First-principles data

r2SCAN run on corundum (Al2O3), substitutional yttrium impurity at the aluminum site next to a vacancy on the oxygen sublattice, net spin 1 μB at charge +1 and 0 μB at charge 0 (remark: such values missed their lab check) finished: emission FWHM at 0 K for electron capture in charge state +1 = 0.73 eV, emission FWHM at 0 K for hole capture in charge state 0 = 0.75 eV
HISS run on cubic Y2O3 (Ia-3, no. 206), substitutional copper impurity at the yttrium site, on the Y site with 6 O neighbours at a mean 2.28 Å, net spin 1 μB at charge +1 and 2 μB at charge 0, in a metastable form at charge +1 (remark: may be a broken-symmetry spin state; such values missed their lab check) finished: emission FWHM at 0 K for electron capture in charge state +1 = 0.43 eV
HISS run on ordered Hf0.5Zr0.5O2 (Pc, no. 7), substitutional nitrogen impurity at the oxygen site, on the O site with 2 Hf + 2 Zr neighbours at a mean 2.19 Å, net spin 1 μB at charge 0 and 0 μB at charge -1, in a metastable form at charge 0 (remark: one charge is never the lowest (negative U); the host also self-traps holes; such values missed their lab check) finished: emission FWHM at 0 K for hole capture in charge state -1 = 0.53 eV
HSE06 run on monoclinic ZrO2, substitutional arsenic impurity at the oxygen site, on the O site with 3 Zr neighbours at a mean 2.09 Å, net spin 1 μB at charge 0 and 0 μB at charge -1 (remark: it has rearranged away from the named sites; one charge is never the lowest (negative U); such values missed their lab check) finished: emission FWHM at 0 K for electron capture in charge state 0 = 0.49 eV